Calculated properties

LaIr2 (Fd-3m, no. 227), structure optimized with r2SCAN by LAK + Boltzmann transport with a constant mean free path (remark: not checked against measurements) → transverse orbital magnetoresistance Δρ/ρ (averaged over three axes, with field times mean free path at 100 T nm) 2.8 %, transverse orbital magnetoresistance Δρ/ρ (averaged over three axes, with field times mean free path at 1000 T nm) 62 %, longitudinal orbital magnetoresistance Δρ/ρ (averaged over three axes, with field times mean free path at 100 T nm) 0.79 %, longitudinal orbital magnetoresistance Δρ/ρ (averaged over three axes, with field times mean free path at 1000 T nm) 11 %
an interstitial O2 molecule in amorphous InGaZnO4 (cooled at 3 K/ps) by DD-PBE0 (remark: a learned potential made the glass; not checked against measurements, and a related check on crystals missed) → standard deviation over sites beside voids of the transition level (0/-2) 0.20 eV, standard deviation over sites beside voids of the transition level (0/-1) 0.25 eV, standard deviation over sites beside voids of the transition level (-1/-2) 0.23 eV
bare wurtzite ZnO(10-10), etch step PF3(g) → F (on 2 Zn) + PF2 (on 1 O and 1 Zn) (PF3 breaking its P-F bond), 1.34 nm² cell by rev-vdW-DF2//r2SCAN+rVV10 (remark: not checked against measurements) → reaction energy (from the separated reactants to the product) -1.33 eV
β-Si3N4(0001) with 6.0 NH2 and 6.0 NH per nm², etch step (*N)2(*NH)TiF + HF(g) + H2O(g) → (*N)2TiF2···*NH2 + H2O(g) (HF adding across the Ti-N back bond (to *NH), with H2O as the proton's relay; Ti in place of the reacting Si atom), 1.50 nm² cell by HSE06-D3(BJ)//r2SCAN+rVV10 with a ωB97M-V cluster correction (remark: r2SCAN+rVV10 missed its lab check on barriers; a lower path may exist) → activation barrier (from the adsorbed state) 0.91 eV, transition-state energy (relative to the separated reactants) -0.27 eV, reverse barrier (from the adsorbed products) 1.02 eV
Al on Hf's site in a stack of amorphous HfO2 and amorphous SiO2 between TiN(001) electrodes with 1.7 more O per nm², 2.4 Å from the electrode's outer plane at interface 1 (with the amorphous HfO2), at a site bonded to 1 N + 6 O, 8.6×10¹³ per cm² by DFT-PBEsol (remark: one site in one model) → number of Bader electrons that the electrode gains from the defect -0.34, Bader charge of the Al atom 2.52 e
fragmentation of the adsorbed Al(acac)Cl complex into surface-bound AlCl and acac species on NiAl(110) terminated by a layer of aluminum and nickel atoms, acac: acetylacetonate by RPBE//rev-vdW-DF2 → activation barrier from the adsorbed reactant 1.82 eV
isolated neutral B–Pb atom pair, lowest-lying state found, classical elastic scattering, repulsive part of the interaction, vs. relative kinetic energy by scalar-relativistic CCSD(T) (remark: not checked against measurements) → momentum-transfer cross section (at 100 eV) 2.90 Å², momentum-transfer cross section (at 300 eV) 1.66 Å², momentum-transfer cross section (at 1000 eV) 0.802 Å²
6-atom Co nanocluster on Ru(0001) with O occupying 25% of the hcp hollows in a (2×2) superstructure, lowest-energy flat-lying configuration by r2SCAN+rVV10 (remark: the slab's magnetism may be an artefact) → shortest Co-Co distance within the cluster 2.33 Å, shortest distance to a surface O atom 2.00 Å, net Bader charge on the cluster 1.46 e, net Hirshfeld spin moment on the cluster 12.0 μB, adhesion energy against the free cluster frozen in this shape (positive if bound) 12.04 eV
reaction MoO2(acac)2* + O* → MoO2(CH3C(O)CC(CH3)O)(acac)* + OH* on Mo(110), acac: acetylacetonate by harmonic transition-state theory on RPBE//rev-vdW-DF2 (remark: close to its periodic image, so may depend on the cell's size) → log10 of the backward rate constant in s⁻¹ (300 °C, per site at unit coverages) 13.1
CHCHCHCHCH* -> CHCHCCHCH* + H* on PtSi(011) with Si termination, in the b < a < c setting by rev-vdW-DF2 → C-H distance in the transition state (breaking bond) 1.55 Å, magnitude of the transition state's imaginary frequency (rigid slab) 1098 cm-1, net Bader charge on the adsorbate in the transition state -1.76 e, zero-point correction to the forward barrier -0.14 eV
P21/c monoclinic phase of HfO2 with Be dopants at 3.12% of cation sites and charge-neutralizing O vacancies at 1.56% of sites, on a (111) polar-phase template at +2% epitaxial strain, in its own energetically favored orientation, one Hf31BeO63 quasirandom configuration by r2SCAN+rVV10 → mean Bader charge of Be 1.76 e, mean Bader charge of Hf 2.72 e, mean Bader charge of O -1.37 e
the reaction CoCp(CO)2* → Co(CO)2* + (Cp)* on Co/Si-terminated CoSi2(110) by rev-vdW-DF2 (remark: this method missed its lab check; it probably has a faster way to split) → activation barrier from the adsorbed reactant 0.33 eV, energy of the transition state relative to the gas-phase reactant -1.47 eV